Computed values

PdMg3 (Pm-3m), (111) surface, 12.0 Å film by PBEsol => avg. NN distance r<sub>NN</sub> 2.838 angstrom, extent of the slab's atomic coordinates along the surface normal 9.749 angstrom, minimum interatomic distance 2.728 angstrom
tetragonal LaBiO<sub>2</sub>I<sub>2</sub> (P4mm), nanosheet, 3 layers thick by PBE+D3(BJ) => avg. NN distance r<sub>NN</sub> 2.724 angstrom, z<sub>max</sub> − z<sub>min</sub> of the atomic positions 24.31 angstrom, average spacing between neighboring layers 9.069 angstrom
orthorhombic Au<sub>2</sub>AgSn (Cmcm), (0 0 1) slab, t<sub>film</sub> = 4.9 Å by PBEsol => avg. NN distance r<sub>NN</sub> 2.907 angstrom, extent of the slab's atomic coordinates along the surface normal 2.622 angstrom, minimum interatomic distance 2.894 angstrom
monoclinic Fe<sub>3</sub>CoNi<sub>2</sub> (C2/m), (0 1 0) slab, t<sub>film</sub> = 7.2 Å by PBE => avg. NN distance r<sub>NN</sub> 2.448 angstrom, extent of the slab's atomic coordinates along the surface normal 5.424 angstrom, minimum interatomic distance 2.421 angstrom
In<sub>6</sub>Te<sub>3</sub>SeS<sub>2</sub>, nanosheet by r2SCAN => avg. NN distance r<sub>NN</sub> 2.657 angstrom, z<sub>max</sub> − z<sub>min</sub> of the atomic positions 5.854 angstrom, length of lattice vector a 4.143 angstrom, b lattice parameter 21.34 angstrom, average distance from Se to its 3 nearest neighbors 2.670 angstrom, average distance from S to its 3 nearest neighbors 2.559 angstrom
TiGa<sub>3</sub>, thin (100)-oriented layer, thickness ~8 Å, Si replacing the outermost Ga atoms by PBEsol => avg. NN distance r<sub>NN</sub> 2.606 angstrom, z<sub>max</sub> − z<sub>min</sub> of the atomic positions 5.857 angstrom, nearest-neighbour distance from a substitution site to the rest of the slab 2.581 angstrom
orthorhombic TiPtSi<sub>2</sub> (Pmn2<sub>1</sub>), (1 0 0) slab, t<sub>film</sub> = 8.1 Å by PBEsol => avg. NN distance r<sub>NN</sub> 2.493 angstrom, extent of the slab's atomic coordinates along the surface normal 6.238 angstrom, minimum interatomic distance 2.449 angstrom
TiSi, thin (100)-oriented layer, thickness ~13 Å, Al replacing the outermost Si atoms by PBEsol => avg. NN distance r<sub>NN</sub> 2.470 angstrom, z<sub>max</sub> − z<sub>min</sub> of the atomic positions 11.51 angstrom, nearest-neighbour distance from a substitution site to the rest of the slab 2.446 angstrom